DFT results

Calculations on Cd4Ag3CsF12 (space group Im-3) with r2SCAN shifted to the HSE06 gap yield a direct optical absorption onset E_onset at 10 μm⁻¹ of 6.30 eV, a direct optical absorption coefficient α at λ = 589 nm of 0.00 per μm and a theoretical maximum power conversion efficiency of a 0.5 μm thick solar cell from direct absorption of 0.7 %.
Calculations on grossular (Al2Ca3Si3O12) with r2SCAN shifted to the HSE06 gap yield a direct optical absorption onset E_onset at 10 μm⁻¹ of 8.43 eV, a direct optical absorption coefficient α at λ = 589 nm of 0.00 per μm and a theoretical maximum power conversion efficiency of a 0.5 μm thick solar cell from direct absorption of 0.0 %.